Computed values

a-InGaZnO (In:Ga:Zn = 3:2:1), O atom (bonded to 2 In and 1 Zn; 2.95 Å from the defect) at an O vacancy holding one H (charge -1; as H on metal; the missing O was bonded to 3 In; nearest metals In at 1.9 Å, In at 2.0 Å, In at 2.4 Å, In at 3.0 Å and Ga at 3.5 Å) by HSE06 on r2SCAN geometries (remark: such values missed their lab check; a learned potential made the glass; metals trap two of the electrons, and in HSE06 such forms are almost never as stable as charge +1) -> quadrupole coupling C_Q of ¹⁷O 4.63 MHz
a-InGaZnO (In:Ga:Zn = 5:1:3), O atom (bonded to 3 In and 1 Zn at 2.01 to 2.18 Å), non-defective cell, melt-quench realization 5 by LAK on r2SCAN geometries (remark: such values missed their lab check; a learned potential made the glass) -> quadrupole coupling C_Q of ¹⁷O -1.73 MHz
a-InGaZnO (In:Ga:Zn = 3:1:1), O atom (bonded to 4 In at 2.10 to 2.19 Å), non-defective cell, melt-quench realization 5 by r2SCAN with semicore states (remark: such values missed their lab check; a learned potential made the glass) -> quadrupole coupling C_Q of ¹⁷O -1.34 MHz
non-crystalline In-Ga oxide of metal composition In:Ga = 3:1, O atom (bonded to 4 In; to 3 In without the defect; 2.77 Å from the defect) at an O vacancy with one H 2.3 Å away (charge -1; as H on metal; the missing O was bonded to 3 In; the metals nearest to the vacant site are In at 1.3 Å, In at 2.0 Å, In at 2.5 Å, In at 3.7 Å and In at 3.8 Å) by LAK on r2SCAN geometries (remark: such values missed their lab check; a learned potential made the glass; the structure isn't a minimum in HSE06; it may ionize in a larger cell; metals trap two of the electrons, and in HSE06 such forms are almost never as stable as charge +1) -> quadrupole coupling C_Q of ¹⁷O 1.53 MHz
non-crystalline Ga-Zn oxide of metal composition Ga:Zn = 1:5, O atom (bonded to 4 Zn; 2.77 Å from the defect) at an O vacancy (charge 0; the missing O was bonded to 4 Zn; nearest metals Zn at 1.6 Å, Zn at 1.7 Å, Zn at 1.9 Å, Zn at 2.4 Å and Zn at 3.1 Å) by LAK on r2SCAN geometries (remark: such values missed their lab check; a learned potential made the glass) -> quadrupole coupling C_Q of ¹⁷O -2.62 MHz
amorphous In-Ga-Zn oxide (In:Ga:Zn = 4:1:1), O atom (bonded to 3 In and 1 Zn; 3.20 Å from the defect) at interstitial H (charge -1; as H on metal; nearest metals Zn at 1.7 Å, In at 1.9 Å, In at 3.1 Å, Zn at 3.2 Å and In at 3.2 Å) by HSE06 on r2SCAN geometries (remark: such values missed their lab check; a learned potential made the glass; usually not the lowest form at this charge) -> quadrupole coupling C_Q of ¹⁷O 2.37 MHz
a-InGaZnO (In:Ga:Zn = 1:3:6), O atom (bonded to 1 In, 1 Ga and 1 Zn at 1.85 to 2.24 Å), non-defective cell, melt-quench realization 6 by LAK on r2SCAN geometries (remark: such values missed their lab check; a learned potential made the glass) -> quadrupole coupling C_Q of ¹⁷O 5.30 MHz
amorphous In-Ga oxide (In:Ga = 1:5), O atom (bonded to 3 Ga; 3.66 Å from the defect) at interstitial H (charge -1; as a hydroxyl; nearest metals Ga at 2.6 Å, Ga at 2.6 Å, Ga at 2.7 Å, Ga at 2.8 Å and Ga at 3.0 Å) by LAK on r2SCAN geometries (remark: such values missed their lab check; a learned potential made the glass; metals trap two of the electrons, and in HSE06 such forms are almost never as stable as charge +1; includes a lasting rearrangement of the glass) -> quadrupole coupling C_Q of ¹⁷O 5.61 MHz
amorphous In-Zn oxide (In:Zn = 5:1), O atom (bonded to 3 In; to 4 In without the defect; 3.39 Å from the defect) at an O vacancy (charge +2; the missing O was bonded to 3 In and 1 Zn; nearest metals Zn at 1.3 Å, In at 2.3 Å, In at 2.4 Å, In at 2.9 Å and Zn at 3.2 Å) by LAK on r2SCAN geometries (remark: such values missed their lab check; a learned potential made the glass; includes a lasting rearrangement of the glass) -> quadrupole coupling C_Q of ¹⁷O 2.88 MHz
non-crystalline In-Zn oxide of metal composition In:Zn = 1:5, O atom (bonded to 4 Zn; 3.41 Å from the defect) at an O vacancy holding one H (charge +1; as H on metal; the missing O was bonded to 2 In and 2 Zn; nearest metals Zn at 2.0 Å, Zn at 2.0 Å, In at 2.2 Å, In at 2.9 Å and Zn at 3.2 Å) by HSE06 on r2SCAN geometries (remark: such values missed their lab check; a learned potential made the glass) -> quadrupole coupling C_Q of ¹⁷O -2.86 MHz
amorphous In-Ga-Zn oxide (In:Ga:Zn = 2:1:3), O atom (neighbours Zn at 1.89 Å (which has 4 O), Zn at 1.92 Å (4 O), In at 2.15 Å (5 O); 3.09 Å from the defect) at an O vacancy holding one H (charge -1; as H on metal; the missing O was bonded to 2 In and 2 Zn; nearest metals In at 2.2 Å, In at 2.3 Å, Zn at 2.4 Å, Ga at 2.9 Å and Zn at 3.0 Å) by LAK on r2SCAN geometries (remark: such values missed their lab check; a learned potential made the glass; it may ionize in a larger cell; metals trap two of the electrons, and in HSE06 such forms are almost never as stable as charge +1) -> quadrupole coupling C_Q of ¹⁷O 4.82 MHz, field-gradient asymmetry η 0.32
amorphous Ga-Zn oxide (Ga:Zn = 5:1), O atom (bonded to 1 Ga and 2 Zn; 3.01 Å from the defect) at interstitial H (charge -1; as H on metal; nearest metals Ga at 1.6 Å, Zn at 2.0 Å, Ga at 3.1 Å, Zn at 3.1 Å and Zn at 3.2 Å) by HSE06 on r2SCAN geometries (remark: such values missed their lab check; a learned potential made the glass; usually not the lowest form at this charge; includes a lasting rearrangement of the glass) -> quadrupole coupling C_Q of ¹⁷O 5.06 MHz
non-crystalline In-Zn oxide of metal composition In:Zn = 2:1, O atom (bonded to 4 In; 3.33 Å from the defect) at interstitial H (charge +1; as a hydroxyl; nearest metals Zn at 2.4 Å, In at 2.6 Å, In at 2.8 Å, In at 2.9 Å and In at 3.0 Å) by HSE06 on r2SCAN geometries (remark: such values missed their lab check; a learned potential made the glass; the structure isn't a minimum in HSE06) -> quadrupole coupling C_Q of ¹⁷O 2.94 MHz
non-crystalline In-Ga oxide of metal composition In:Ga = 2:1, O atom (bonded to 3 In and 1 Ga at 2.00 to 2.24 Å) (the lower in coupling of 2 such), non-defective cell, melt-quench realization 3 by LAK on r2SCAN geometries (remark: such values missed their lab check; a learned potential made the glass) -> quadrupole coupling C_Q of ¹⁷O -1.74 MHz
a-InGaZnO (In:Ga:Zn = 10:1:1), O atom (bonded to 3 In and 1 Zn; 3.50 Å from the defect) at interstitial H (charge -1; as a hydroxyl; nearest metals Ga at 2.5 Å, In at 2.7 Å, In at 2.9 Å, In at 2.9 Å and In at 2.9 Å) by HSE06 on r2SCAN geometries (remark: such values missed their lab check; a learned potential made the glass; metals trap two of the electrons, and in HSE06 such forms are almost never as stable as charge +1) -> quadrupole coupling C_Q of ¹⁷O 2.02 MHz
non-crystalline In-Ga oxide of metal composition In:Ga = 1:2, O atom (bonded to 1 In and 2 Ga; 2.58 Å from the defect) at an O vacancy (charge +2; the missing O was bonded to 2 In and 1 Ga; nearest metals In at 2.2 Å, In at 2.3 Å, Ga at 2.8 Å, Ga at 3.3 Å and Ga at 3.5 Å) by HSE06 on r2SCAN geometries (remark: such values missed their lab check; a learned potential made the glass; includes a lasting rearrangement of the glass) -> quadrupole coupling C_Q of ¹⁷O 6.42 MHz
a-InGaZnO (In:Ga:Zn = 1:1:4), O atom (bonded to 1 In and 2 Ga; 2.86 Å from the defect) at an O vacancy with one H 3.0 Å away (charge -1; as H on metal; the missing O was bonded to 1 In and 2 Zn; the metals nearest to the vacant site are In at 1.5 Å, Zn at 1.7 Å, Zn at 2.6 Å, Ga at 3.1 Å and Zn at 3.1 Å) by HSE06 on r2SCAN geometries (remark: such values missed their lab check; a learned potential made the glass; metals trap two of the electrons, and in HSE06 such forms are almost never as stable as charge +1) -> quadrupole coupling C_Q of ¹⁷O 5.00 MHz
a-InGaZnO (In:Ga:Zn = 2:3:1), O atom (bonded to 2 In, 1 Ga and 1 Zn; 3.61 Å from the defect) at an O vacancy with one H 4.2 Å away (charge -1; as H on metal; the missing O was bonded to 2 In and 2 Ga; the metals nearest to the vacant site are In at 1.6 Å, Zn at 1.8 Å, Ga at 1.9 Å, Ga at 3.1 Å and Ga at 3.6 Å) by r2SCAN meta-GGA (remark: such values missed their lab check; a learned potential made the glass; it may ionize in a larger cell; metals trap two of the electrons, and in HSE06 such forms are almost never as stable as charge +1) -> quadrupole coupling C_Q of ¹⁷O -3.31 MHz, field-gradient asymmetry η 0.71
amorphous Ga-Zn oxide (Ga:Zn = 1:1), O atom (bonded to 2 Ga and 1 Zn; 3.18 Å from the defect) at an O vacancy (charge 0; the missing O was bonded to 1 Ga and 3 Zn; nearest metals Zn at 1.5 Å, Zn at 1.6 Å, Zn at 1.9 Å, Ga at 1.9 Å and Zn at 3.7 Å) by LAK on r2SCAN geometries (remark: such values missed their lab check; a learned potential made the glass) -> quadrupole coupling C_Q of ¹⁷O 5.67 MHz
non-crystalline Ga-Zn oxide of metal composition Ga:Zn = 1:2, O atom (bonded to 4 Zn at 1.89 to 2.10 Å), non-defective cell, melt-quench realization 6 by LAK on r2SCAN geometries (remark: such values missed their lab check; a learned potential made the glass) -> quadrupole coupling C_Q of ¹⁷O 2.78 MHz
a-InGaZnO4 obtained at a quenching rate of 3 K ps⁻¹, O atom (neighbours Ga at 1.84 Å (which has 4 O), Ga at 1.85 Å (4 O), Zn at 2.06 Å (5 O); H at 2.27 Å; 2.27 Å from the defect) at an O vacancy with one H 2.9 Å away (charge -1; as H on metal; the missing O was bonded to 3 In; the metals nearest to the vacant site are In at 1.9 Å, In at 1.9 Å, In at 2.0 Å, Zn at 2.9 Å and Ga at 3.5 Å) by HSE06 on r2SCAN geometries (remark: such values missed their lab check; a learned potential made the glass; metals trap two of the electrons, and in HSE06 such forms are almost never as stable as charge +1; includes a lasting rearrangement of the glass) -> quadrupole coupling C_Q of ¹⁷O -3.83 MHz, field-gradient asymmetry η 0.76
amorphous Ga-Zn oxide (Ga:Zn = 2:1), O atom (bonded to 2 Ga and 1 Zn; 3.32 Å from the defect) at an O vacancy holding two H (charge +2; as one H on metal and a hydroxyl; the missing O was bonded to 2 Ga and 2 Zn; nearest metals Ga at 1.7 Å, Ga at 2.3 Å, Zn at 2.4 Å, Zn at 2.5 Å and Ga at 3.5 Å) by LAK on r2SCAN geometries (remark: such values missed their lab check; a learned potential made the glass) -> quadrupole coupling C_Q of ¹⁷O 5.38 MHz
non-crystalline In-Zn oxide of metal composition In:Zn = 1:1, O atom (bonded to 1 In and 3 Zn; 3.08 Å from the defect) at interstitial H (charge -1; as a hydroxyl; nearest metals In at 2.6 Å, Zn at 2.6 Å, In at 2.6 Å, In at 2.9 Å and Zn at 2.9 Å) by r2SCAN meta-GGA (remark: such values missed their lab check; a learned potential made the glass; metals trap two of the electrons, and in HSE06 such forms are almost never as stable as charge +1; includes a lasting rearrangement of the glass) -> quadrupole coupling C_Q of ¹⁷O 2.34 MHz, field-gradient asymmetry η 0.70
amorphous In-Ga-Zn oxide (In:Ga:Zn = 1:1:2), O atom (bonded to 1 In, 1 Ga and 1 Zn; 2.96 Å from the defect) at an O vacancy holding one H (charge +1; as H on metal; the missing O was bonded to 1 Ga and 2 Zn; nearest metals Ga at 1.9 Å, Zn at 1.9 Å, Zn at 2.5 Å, Ga at 3.3 Å and Zn at 3.4 Å) by LAK on r2SCAN geometries (remark: such values missed their lab check; a learned potential made the glass) -> quadrupole coupling C_Q of ¹⁷O 4.06 MHz
non-crystalline In2O3, O atom (bonded to 4 In at 2.07 to 2.17 Å), non-defective cell, melt-quench realization 5 by r2SCAN with semicore states (remark: such values missed their lab check; a learned potential made the glass) -> quadrupole coupling C_Q of ¹⁷O 2.20 MHz
amorphous In-Zn oxide (In:Zn = 1:2), O atom (bonded to 2 In and 2 Zn; 3.73 Å from the defect) at an O vacancy (charge +2; the missing O was bonded to 1 In and 3 Zn; nearest metals Zn at 2.3 Å, In at 2.4 Å, Zn at 2.8 Å, Zn at 2.9 Å and Zn at 3.0 Å) by HSE06 on r2SCAN geometries (remark: such values missed their lab check; a learned potential made the glass) -> quadrupole coupling C_Q of ¹⁷O 2.85 MHz
a-InGaZnO (In:Ga:Zn = 2:1:2), O atom (bonded to 2 In and 1 Zn; 2.97 Å from the defect) at interstitial H (charge +1; as a hydroxyl; nearest metals Zn at 2.5 Å, In at 2.6 Å, In at 2.7 Å, Zn at 2.9 Å and In at 3.1 Å) by r2SCAN meta-GGA (remark: such values missed their lab check; a learned potential made the glass) -> quadrupole coupling C_Q of ¹⁷O -5.95 MHz, field-gradient asymmetry η 0.50
a-InGaZnO (In:Ga:Zn = 1:4:1), O atom (bonded to 1 In and 2 Ga at 1.81 to 2.07 Å), non-defective cell, melt-quench realization 5 by r2SCAN with semicore states (remark: such values missed their lab check; a learned potential made the glass) -> quadrupole coupling C_Q of ¹⁷O 4.76 MHz
amorphous In-Ga-Zn oxide (In:Ga:Zn = 5:1:6), O atom (bonded to 1 In, 1 Ga and 2 Zn; 2.57 Å from the defect) at an O vacancy with one H 2.7 Å away (charge -1; as H on metal; the missing O was bonded to 2 In and 2 Zn; the metals nearest to the vacant site are In at 1.7 Å, Zn at 1.9 Å, In at 2.0 Å, Zn at 2.7 Å and Ga at 3.6 Å) by r2SCAN meta-GGA (remark: such values missed their lab check; a learned potential made the glass; it may ionize in a larger cell; metals trap two of the electrons, and in HSE06 such forms are almost never as stable as charge +1) -> quadrupole coupling C_Q of ¹⁷O -3.78 MHz, field-gradient asymmetry η 0.58
amorphous Ga2O3, O atom (bonded to 3 Ga; to 4 Ga without the defect; 2.36 Å from the defect) at an O vacancy (charge 0; the missing O was bonded to 3 Ga; nearest metals Ga at 1.6 Å, Ga at 1.7 Å, Ga at 1.8 Å, Ga at 3.2 Å and Ga at 3.4 Å) by LAK on r2SCAN geometries (remark: such values missed their lab check; a learned potential made the glass) -> quadrupole coupling C_Q of ¹⁷O 2.82 MHz